We ran DFT (r2SCAN) on substitutional B on the Si site at the Si-terminated CoSi₂(111)/Ru(0001) coincidence interface (substituting for Si 2.5 Å from the interface plane, one solute atom per 0.86 nm², matched at 7:13 surface cells, rotated by 5.2°, Ru strained by 2% and 2%) (remark: not checked against measurements; an idealized interface, with no sites tried inside the Ru) and found that its segregation energy from a substitutional site in bulk CoSi2 (negative if bound) is -1.11 eV.

When Cl substituting for Co at the coincidence interface of Si-terminated CoSi2(111) with bcc Ta(110) (one solute atom per 1.22 nm², matched at 5:8 surface cells, rotated by 24.7°, Ta strained by 0.5% and -1.5%) is calculated with DFT (r2SCAN) (remark: not checked against measurements; an idealized interface, with no sites tried inside the Ta; the solute relaxes over 1 Å off that site), the segregation energy from a substitutional site in bulk CoSi2 (negative if bound) (most stable site) is -0.84 eV.

When carbon substituting for silicon at the Σ3 (112)[11̄0] symmetric tilt grain boundary in fluorite CoSi₂ (one solute atom per 1.04 nm²) is calculated with DFT (r2SCAN) (remark: not checked against measurements), the segregation energy from a substitutional site in bulk CoSi2 (negative if bound) (most stable site) is -0.88 eV.

We ran DFT (r2SCAN) on substitutional S on the Si site at the Si-terminated CoSi₂(111)/β-Si₃N₄(0001) coincidence interface (substituting for Si 2.3 Å from the interface plane, one solute atom per 0.49 nm², matched at 4:1 surface cells, rotated by 0°, Si3N4 strained by -1.2% and -1.2%) (remark: not checked against measurements; an idealized interface, with no sites tried inside the Si3N4) and found that its segregation energy from a substitutional site in bulk CoSi2 (negative if bound) is -0.04 eV.

When P substituting for Co at the coincidence interface of Si-terminated CoSi2(111) with N-terminated WC-type TaN(0001) (substituting for Co 1.9 Å from the interface plane, one solute atom per 0.86 nm², matched at 7:12 surface cells, rotated by 10.9°, TaN strained by -2.2% and -2.2%) is calculated with DFT (r2SCAN) (remark: not checked against measurements; an idealized interface, with no sites tried inside the TaN; a lower structure may exist; the clean interface may be only metastable), the segregation energy from a substitutional site in bulk CoSi2 (negative if bound) is -0.32 eV.

We ran DFT (r2SCAN) on S replacing Si at the coincidence interface between Si-terminated CoSi₂(111) and Si-terminated 3C-SiC(111) (substituting for Si 1.0 Å from the interface plane, one solute atom per 1.10 nm², matched at 9:13 surface cells, rotated by 13.9°, SiC strained by 1.5% and 1.5%) (remark: not checked against measurements; an idealized interface, with no sites tried inside the SiC) and found that its segregation energy from a substitutional site in bulk CoSi2 (negative if bound) is -1.17 eV.

When Cl substituting for Si at the coincidence interface of Si-terminated CoSi2(111) with Ti(0001) (one solute atom per 0.86 nm², matched at 7:12 surface cells, rotated by 10.9°, Ti strained by -2.2% and -2.2%) is calculated with DFT (PBEsol) (remark: not checked against measurements; an idealized interface, with no sites tried inside the Ti; the partner has distorted; the interface was relaxed in a higher electronic state; the solute relaxes over 1 Å off that site), the segregation energy from a substitutional site in bulk CoSi2 (negative if bound) (most stable site) is -2.16 eV.

We ran rev-vdW-DF2 on P substituting for Si at the coincidence interface of Si-terminated CoSi2(111) with two sheets of graphene (one solute atom per 1.10 nm², matched at 3:7 surface cells, rotated by 10.9°, graphene strained by 0.1% and 0.1%) (remark: not checked against measurements; an idealized interface, with no sites tried inside the graphene) and found that its segregation energy from a substitutional site in bulk CoSi2 (negative if bound) (most stable site) is -0.74 eV.